With MS-B86bl, we obtain for Ge substituting for As (site 1 of 3) in In2Ga4As5Sb [C2] (1 in 10) (remark: doubtful: it includes the strain energy of another functional's geometry) a ΔE_sub of 1.10 eV. With CAM-B3LYP, we obtain for P_O (site 2 of 3) in BaSrPtO3 [C2/m] (1 in 18) a calculated widest DOS gap near the Fermi level EF of 3.991 eV, a calculated gap between the highest occupied and lowest unoccupied levels of 3.991 eV, a total spin moment per cell of 1 Bohr magnetons and a largest local magnetic moment (spin contribution) of 0.359 Bohr magnetons. Calculations on Mo_Ta in C15 TaCr2 (1 in 8) with MS-B86bl yield a near-Fermi-level density of states (DOS, window half-width ≈ 0.4 eV) of 1.034 states/eV per atom. Calculations on the (010) surface of InAlN2 [Pna21] (10.0 Å film) with HSE06 yield a conduction band minimum below the vacuum level of 3.72 eV. Calculations on Ga_Si (12-fold site) in C49 TiSi2 [Cmcm] (1 in 36) with r²SCAN+SOC yield a near-Fermi-level density of states (DOS, window half-width ≈ 0.4 eV) of 0.257 states/eV per atom. Calculations on the (001) surface of NaRhF6 [Fm-3m] (4.2 Å film) with HSE06 yield a largest local magnetic moment (spin contribution) of 1.180 Bohr magnetons. Calculations on a (010) slab of Ta3Al [Cmcm] (9.5 Å film) with HISS+SOC (remark: doubtful: it includes the strain energy of another functional's geometry) yield an E_surf of 3.04 J/m^2. Calculations on La2Pt2Ge3 [P21/m] with HSE06 yield a near-Fermi-level density of states (DOS, window half-width ≈ 0.4 eV) of 0.283 states/eV per atom. With HSE06, we obtain for a neutral Mo vacancy in W2MoN3 [P1] (36-atom cell) a near-Fermi-level density of states (DOS, window half-width ≈ 0.4 eV) of 0.378 states/eV per atom. Calculations on Bi3Sb5P6Se2 [Cm] with HSE06 (remark: doubtful: it relaxed to a cell whose proportions differ from the given one's by over 8%) yield a near-Fermi-level density of states (DOS, window half-width ≈ 0.4 eV) of 0.235 states/eV per atom and a ΔE_mix vs. Pm Bi4P3Se and Pm Sb4P3Se of -9.183 meV atom⁻¹. With PBEsol, we obtain for Ce2TeSeCl2 [P4mm] a magnetic moment per atom of 0.32 Bohr magnetons per atom. Calculations on La2PtSe [P63/mmc] with r2SCAN yield an atomic volume of 28.9 Å^3/atom. Calculations on neutral V_Cr in La2ZnCrO6 [R-3] (40-atom cell) with PBEsol+U yield a total spin moment per cell of 2 Bohr magnetons and a largest local magnetic moment (spin contribution) of 1.208 Bohr magnetons. Calculations on V3TeSe [Cmcm] with LDA (VWN) yield a near-Fermi-level density of states (DOS, window half-width ≈ 0.4 eV) of 0.792 states/eV per atom. With PBE0, we obtain for Al2Ga3N3As2 [C2] a calculated E_gap of 2.55 eV. With HISS, we obtain for the (010) surface of Pt3Pd2Ga [C2/m] (4.2 Å film) a near-Fermi-level density of states (DOS, window half-width ≈ 0.2 eV) of 0.519 states/eV per atom.